When O vacancy in Mg3Nb2O8 (Cmce) (site 8f at 0 0.24 0.23) is calculated with r2SCAN with HSE06 band edges (remark: further charges may be stable), the charge-state transition level (1+/2+) referenced to the VBM is 4.22 eV, the charge-state transition level (1+/2+) under the CBM is 1.89 eV, the charge-state transition level (1-/0) referenced to the VBM is 5.46 eV and the charge-state transition level (1-/0) under the CBM is 0.65 eV.
When a vacancy on the Si sublattice in SiSe2 (silicon(IV) selenide) (I-42d, no. 122) is calculated with r2SCAN+rVV10 with HSE06 band edges (remark: further charges may be stable), the charge-state transition level (1-/0) referenced to the VBM is 1.83 eV, the charge-state transition level (1-/0) under the CBM is 1.45 eV, the charge-state transition level (2-/1-) referenced to the VBM is 1.97 eV, the charge-state transition level (2-/1-) under the CBM is 1.30 eV, the charge-state transition level (4-/3-) referenced to the VBM is 3.10 eV and the charge-state transition level (4-/3-) under the CBM is 0.17 eV.
When a (1 1 1)-oriented surface of Ti4ZnGa3 (Fmmm, no. 69) (Zn termination above Ti and, on the other side, Ti termination above Ga, Ti, Ga, Ti and Ga) is calculated with r²SCAN, the average surface formation energy is 2.02 J/m2 and the mean tensile surface stress τ (in-plane average) is 1.8 N/m.
When a neutral Ge vacancy in thortveitite-type Sc2Ge2O7 (C2/m) (Ge-rich) is calculated with r²SCAN, the change in net magnetisation is 0.0 μB.